[HSE06-D3(BJ)//r2SCAN+rVV10] amorphous SiO2 with 4.1 OH per nm², reaction O-H* + CoCp2 → O-Co(C5H5)* + CpH (CoCp2 = bis(cyclopentadienyl)cobalt), 1.45 nm² cell (remark: r2SCAN+rVV10 missed its lab check on barriers; a spin crossing wasn't calculated; one patch of a glass that a learned potential made; other bonds change too; the slab has a lower form): energy barrier with respect to the adsorbed state = 1.12 eV, saddle-point energy relative to the isolated reactants = 0.14 eV
[HSE06-D3(BJ)//r2SCAN+rVV10] Si(100) (2×1) reconstructed surface with every dimer atom capped by one H, reaction Si-H* + Ru(C6H6)(chd) → Si-Ru(C6H6)(chd·H)* (Ru(C6H6)(chd) = (benzene)(1,3-cyclohexadiene)ruthenium), 1.18 nm² supercell (remark: r2SCAN+rVV10 missed its lab check on barriers; a lower path may exist): energy barrier with respect to the adsorbed state = 1.34 eV, saddle-point energy relative to the isolated reactants = 0.63 eV